DFT results

When layered hexagonal (held flat) Al0.75Sc0.25N with Zn on 2.08% of the cation sites and Zr on 2.08% of the cation sites (stress-free, one quasi-random Al34Sc12ZrZnN48 cell) is calculated with DFT (LDA) (remark: not checked against measurements), the energy relative to the wurtzite phase is 67.0 meV per formula unit.

When sphalerite-type AlN with As on 4.17% of the anion positions (Al48N46As2 supercell, zero stress) is calculated with HSE06 on r²SCAN+rVV10 geometries (remark: not checked against measurements), the energy relative to the wurtzite phase is 58.6 meV per formula unit.

We ran HSE06 on r²SCAN+rVV10 geometries on rock salt-type Al0.67Sc0.33N:Zn,Hf (8.33% Zn, 8.33% Hf, relative to all cations) (zero pressure, one Al24Sc16Hf4Zn4N48 SQS) (remark: the same calculation in r2SCAN+rVV10 missed its lab check) and found that its energy relative to the wurtzite phase is 67.6 meV per formula unit.

When zinc blende AlN co-doped with 8.33% B and 8.33% Gd on the cation sites (zero pressure, one Al40B4Gd4N48 SQS) is calculated with DFT (LDA) (remark: not checked against measurements), the energy relative to the wurtzite phase is 44.7 meV per formula unit.

When zinc blende Al0.75Sc0.25N with Mg on 4.17% of the cation sites and Zr on 4.17% of the cation sites (stress-free, one quasi-random Al32Sc12Zr2Mg2N48 cell) is calculated with DFT (r2SCAN) (remark: not checked against measurements), the energy relative to the wurtzite phase is 115.0 meV per formula unit.

We ran DFT (LDA) on rock salt-type AlN:Ga,La (12.5% Ga, 12.5% La, relative to all cations) (zero pressure, one Al36Ga6La6N48 SQS) (remark: the same calculation in r2SCAN+rVV10 missed its lab check) and found that its energy relative to the wurtzite phase is 408.0 meV per formula unit.

When rs-AlN doped with 18.8 cat.% Be and compensated by V_N on 6.25% of the N sites (zero pressure, one Al39Be9N45 SQS) is calculated with DFT-PBEsol (remark: the same calculation in r2SCAN+rVV10 missed its lab check), the energy relative to the wurtzite phase is 219.5 meV per formula unit.

When sphalerite-type Al0.75Sc0.25N with As on 8.33% of the anion positions (zero pressure, one Al36Sc12N44As4 SQS) is calculated with DFT-PBEsol (remark: not checked against measurements), the energy relative to the wurtzite phase is 104.2 meV per formula unit.

When (Be, Hf) co-doped layered hexagonal AlN with 8.33% Be and 8.33% Hf on the cation sites, layers held flat (zero pressure, one Al40Be4Hf4N48 SQS) is calculated with r²SCAN+rVV10 (remark: not checked against measurements), the energy relative to the wurtzite phase is 174.6 meV per formula unit.

When zinc blende ZnO with Sc on 8.33% of the cation sites and compensating vacancies on 4.17% of the cation sites (stress-free, one quasi-random Zn42Sc4O48 cell) is calculated with DFT (LDA) (remark: not checked against measurements), the energy relative to the wurtzite phase is 8.5 meV per formula unit.

We ran r²SCAN+rVV10 on sphalerite-type Al0.67Sc0.33N with As on 8.33% of the anion positions (zero pressure, one Al32Sc16N44As4 SQS) (remark: not checked against measurements) and found that its energy relative to the wurtzite phase is 104.7 meV per formula unit.

We ran r²SCAN+rVV10 on rock salt-type AlN:Sr,Ti (4.17% Sr, 4.17% Ti, relative to all cations) (zero pressure, one Al44Sr2Ti2N48 SQS) (remark: this method missed its lab check) and found that its energy relative to the wurtzite phase is 357.6 meV per formula unit.

When rock salt-type GaN:Sr,Hf (4.17% Sr, 4.17% Hf, relative to all cations) (zero pressure, one Ga44Sr2Hf2N48 SQS) is calculated with DFT-PBEsol (remark: the same calculation in r2SCAN+rVV10 missed its lab check), the energy relative to the wurtzite phase is 724.3 meV per formula unit.

We ran DFT (r2SCAN) on zinc blende Al0.67Sc0.33N with C on 2.08% of the anion sites and O on 2.08% of the anion sites (stress-free, one quasi-random Al32Sc16CN46O cell) (remark: not checked against measurements) and found that its energy relative to the wurtzite phase is 109.8 meV per formula unit.

We ran HSE06 on r²SCAN+rVV10 geometries on zinc blende Al0.75Sc0.25N co-doped with 8.33% Mg and 8.33% Si on the cation sites (zero pressure, one Al28Sc12Si4Mg4N48 SQS) (remark: not checked against measurements) and found that its energy relative to the wurtzite phase is 116.0 meV per formula unit.

We ran r²SCAN+rVV10 on zinc blende GaN co-doped with 8.33% Mg and 4.17% Ta on the cation sites (zero pressure, one Ga42Mg4Ta2N48 SQS) (remark: not checked against measurements) and found that its energy relative to the wurtzite phase is 53.8 meV per formula unit.

When zinc blende AlN co-doped with 12.5% Sr and 12.5% Zr on the cation sites (zero pressure, one Al36Sr6Zr6N48 SQS) is calculated with r²SCAN+rVV10 (remark: not checked against measurements), the energy relative to the wurtzite phase is 75.8 meV per formula unit.

We ran DFT (r2SCAN) on rock salt-type AlN:Mg,Hf (12.5% Mg, 12.5% Hf, relative to all cations) (zero pressure, one Al36Mg6Hf6N48 SQS) (remark: the same calculation in r2SCAN+rVV10 missed its lab check) and found that its energy relative to the wurtzite phase is 184.5 meV per formula unit.

When rock salt AlN with Mg on 25% of the cation sites and Hf on 25% of the cation sites (stress-free, one quasi-random Al24Mg12Hf12N48 cell) is calculated with DFT-PBEsol (remark: the same calculation in r2SCAN+rVV10 missed its lab check), the energy relative to the wurtzite phase is 31.0 meV per formula unit.

When Mg-doped rocksalt ZnS with 25% of the cation sites substituted (zero pressure, one Zn36Mg12S48 SQS) is calculated with r²SCAN+rVV10 (remark: this method missed its lab check), the energy relative to the wurtzite phase is 388.1 meV per formula unit.

When rock salt-type AlN:Zn,Sn (25% Zn, 25% Sn, relative to all cations) (zero pressure, one Al24Zn12Sn12N48 SQS) is calculated with HSE06 on r²SCAN+rVV10 geometries (remark: the same calculation in r2SCAN+rVV10 missed its lab check), the energy relative to the wurtzite phase is 456.2 meV per formula unit.

We ran HSE06 on r²SCAN+rVV10 geometries on zinc blende AlN co-doped with 8.33% Mg and 8.33% Sn on the cation sites (zero pressure, one Al40Mg4Sn4N48 SQS) (remark: not checked against measurements) and found that its energy relative to the wurtzite phase is 34.5 meV per formula unit.

When Ce-doped rocksalt Zn0.67Mg0.33O with Ce on 2.08% of cation sites and charge-compensating cation vacancies on 2.08% (zero pressure, one Zn30Mg16CeO48 SQS) is calculated with DFT-PBEsol (remark: the same calculation in r2SCAN+rVV10 missed its lab check), the energy relative to the wurtzite phase is 47.1 meV per formula unit.

We ran r²SCAN+rVV10 on rock salt-type GaN:Sr,Ge (4.17% Sr, 4.17% Ge, relative to all cations) (zero pressure, one Ga44Sr2Ge2N48 SQS) (remark: this method missed its lab check) and found that its energy relative to the wurtzite phase is 837.5 meV per formula unit.

We ran HSE06 on r²SCAN+rVV10 geometries on zinc blende GaN co-doped with 33.3% Ca and 16.7% Nb on the cation sites (zero pressure, one Ga24Ca16Nb8N48 SQS) (remark: not checked against measurements) and found that its energy relative to the wurtzite phase is 46.7 meV per formula unit.

We ran r²SCAN+rVV10 on layered hexagonal (held flat) AlN with Mg on 12.5% of the cation sites and Zr on 12.5% of the cation sites, with the dopants filling adjacent basal planes in turn (Al36Mg6Zr6N48 supercell, zero stress) (remark: not checked against measurements) and found that its energy relative to the wurtzite phase is 169.1 meV per formula unit.

When layered hexagonal (held flat) GaN with Mg on 12.5% of the cation sites and Ge on 12.5% of the cation sites (stress-free, one quasi-random Ga36Mg6Ge6N48 cell) is calculated with DFT (r2SCAN) (remark: not checked against measurements), the energy relative to the wurtzite phase is 422.7 meV per formula unit.

When rock salt-type ZnO:Na,In (25% Na, 25% In, relative to all cations) (zero pressure, one Zn24Na12In12O48 SQS) is calculated with DFT (r2SCAN) (remark: the same calculation in r2SCAN+rVV10 missed its lab check), the energy relative to the wurtzite phase is -102.8 meV per formula unit.

When zinc blende AlN co-doped with 37.5% Mg and 12.5% Mo on the cation sites (zero pressure, one Al24Mg18Mo6N48 SQS) is calculated with DFT (LDA) (remark: not checked against measurements; an electronic state is unsure; a structure has almost no gap, so the k-mesh may be too coarse), the energy relative to the wurtzite phase is 10.3 meV per formula unit.

When vacancy-compensated Hf-doped ZnO in the layered hexagonal phase, kept flat, with 4.17% Hf and 4.17% vacancies per cation site (zero pressure, one Zn44Hf2O48 SQS) is calculated with DFT-PBEsol (remark: not checked against measurements), the energy relative to the wurtzite phase is 83.4 meV per formula unit.

We ran r²SCAN+rVV10 on planar-constrained hexagonal h-AlN with 16.7% of the cations replaced by Fe (zero pressure, one Al40Fe8N48 SQS) (remark: not checked against measurements; an electronic state is unsure) and found that its energy relative to the wurtzite phase is 192.4 meV per formula unit.

We ran DFT (r2SCAN) on zinc blende GaN co-doped with 4.17% Be and 4.17% Ti on the cation sites (zero pressure, one Ga44Be2Ti2N48 SQS) (remark: not checked against measurements) and found that its energy relative to the wurtzite phase is 22.0 meV per formula unit.